DFT results

compound, symmetry, system, functional, remark, result
4H-silicon carbide, -, "Si(i) defect, 4H polytype, charge -2, on the Si site with 4 C at 1.88 to 1.89 Å", r2SCAN, such values missed their lab check; the frozen core may make Si's shifts 10 to 20% too large, initial-state Si 2p binding-energy shift from the perfect crystal (mean over 2 atoms 3.3 Å from the defect's centre) -0.70 eV
diamond cubic Si, Fd-3m, "interstitial W, charge 0", r2SCAN, such values missed their lab check; one k-point can split like atoms by about 0.3 eV; the frozen core may make Si's shifts 10 to 20% too large, initial-state Si 2p binding-energy shift from the perfect crystal (mean over 4 atoms 2.4 Å from the defect's centre) 0.43 eV; initial-state Si 2p binding-energy shift from the perfect crystal (mean over 3 atoms 2.7 Å from the defect's centre) 0.09 eV; initial-state Si 2p binding-energy shift from the perfect crystal (mean over 3 atoms 2.8 Å from the defect's centre) 0.09 eV; initial-state Si 2p binding-energy shift from the perfect crystal (mean over 5 atoms 4.5 Å from the defect's centre) 0.02 eV; initial-state Si 2p binding-energy shift from the perfect crystal (mean over 4 atoms 4.8 Å from the defect's centre) 0.13 eV
zinc-blende Si0.5Ge0.5, -, "B(Ge)-O(i), an ordered alloy, charge -1", r2SCAN, such values missed their lab check; one k-point can split like atoms by about 0.3 eV; the frozen core may make Si's shifts 10 to 20% too large, initial-state Si 2p binding-energy shift from the perfect crystal (one atom 2.3 Å from the defect's centre) -0.05 eV; initial-state Si 2p binding-energy shift from the perfect crystal (mean over 3 atoms 2.4 Å from the defect's centre) -0.60 eV
beta-silicon nitride, -, "Bi(Si) defect, charge +1", r2SCAN, such values missed their lab check; the frozen core may make Si's shifts 10 to 20% too large, "initial-state Si 2p binding-energy shift from the perfect crystal (mean over 2 atoms 3.0 Å from the defect's centre) 0.50 eV; initial-state Si 2p binding-energy shift from the perfect crystal (one atom 3.1 Å from the defect's centre) 0.60 eV; initial-state Si 2p binding-energy shift from the perfect crystal (mean over 3 atoms 3.2 Å from the defect's centre, the lower in value of 2 sorts there) 0.44 eV; initial-state Si 2p binding-energy shift from the perfect crystal (mean over 2 atoms 3.2 Å from the defect's centre, the higher in value of 2 sorts there) 0.56 eV; initial-state Si 2p binding-energy shift from the perfect crystal (one atom 3.8 Å from the defect's centre) 0.60 eV"
low quartz (silica), -, "Te(O) defect, charge 0", r2SCAN, such values missed their lab check; the frozen core may make Si's shifts 10 to 20% too large, "initial-state Si 2p binding-energy shift from the perfect crystal (one atom 2.4 Å from the defect's centre, the lower in value of 2 sorts there) -0.19 eV; initial-state Si 2p binding-energy shift from the perfect crystal (one atom 2.4 Å from the defect's centre, the higher in value of 2 sorts there) -0.06 eV; initial-state Si 2p binding-energy shift from the perfect crystal (one atom 3.3 Å from the defect's centre) 0.12 eV; initial-state Si 2p binding-energy shift from the perfect crystal (one atom 3.6 Å from the defect's centre) 0.06 eV"
sinoite (disilicon dinitride oxide), -, "B(Si)-N(O), charge +2", r2SCAN, such values missed their lab check; the ground state's spin is unsure; the frozen core may make Si's shifts 10 to 20% too large, "initial-state Si 2p binding-energy shift from the perfect crystal (one atom 3.1 Å from the defect's centre, the lower in value of 2 sorts there) 1.23 eV; initial-state Si 2p binding-energy shift from the perfect crystal (one atom 3.1 Å from the defect's centre, the higher in value of 2 sorts there) 1.90 eV; initial-state Si 2p binding-energy shift from the perfect crystal (one atom 3.2 Å from the defect's centre, the 3rd highest in value of 3 sorts there) 1.24 eV; initial-state Si 2p binding-energy shift from the perfect crystal (one atom 3.2 Å from the defect's centre, the 2nd highest in value of 3 sorts there) 1.41 eV; initial-state Si 2p binding-energy shift from the perfect crystal (one atom 3.2 Å from the defect's centre, the highest in value of 3 sorts there) 1.57 eV; initial-state Si 2p binding-energy shift from the perfect crystal (one atom 3.4 Å from the defect's centre) 1.00 eV"